Simulation summary

CdAl$_{7}$Cu$_{4}$Co$_{2}$Ru$_{2}$ (I4mm, no. 107), large pair separation
functional: DFT (r2SCAN)
remark: doubtful: the reference from which the result counts may be unsound
energy change ΔE on forming the pair from isolated defects: -0.767 eV

BaSr5TiO8 (P4/mmm), middle pair
functional: SOGGA
energy change ΔE on forming the pair from isolated defects: -0.006 eV

ReNb$_{8}$N$_{9}$ (Cm, no. 8), close dopant pair
functional: DFT (r2SCAN)
remark: doubtful
energy change ΔE on forming the pair from isolated defects: 0.795 eV

GaZn$_{7}$Ag$_{4}$Mg$_{4}$ (Immm, no. 71), middle pair
functional: PET-MAD-S 1.6 (machine-learned potential)
energy change ΔE on forming the pair from isolated defects: -0.015 eV

HfMo11Ge4 (C2), middle pair
functional: r2SCAN+SOC
remark: doubtful: it includes the strain energy of another functional's geometry
energy change ΔE on forming the pair from isolated defects: 0.199 eV

Rh$_{4}$BaSO$_{7}$ (Cm, no. 8), middle pair
functional: PET-OMat-S (machine-learned potential)
remark: doubtful: the cells may differ in a second way, such as a distortion that only some of them made, so their differences needn't come from the stated change
energy change ΔE on forming the pair from isolated defects: 0.095 eV

Ni$_{2}$Pd$_{2}$ScY$_{11}$ (P1, no. 1), close dopant pair
functional: DFT-PBEsol
energy change ΔE on forming the pair from isolated defects: -0.071 eV

Ta4ScV7 (Cmm2), close pair
functional: SCAN+rVV10
remark: doubtful: it includes the strain energy of another functional's geometry
energy change ΔE on forming the pair from isolated defects: -0.333 eV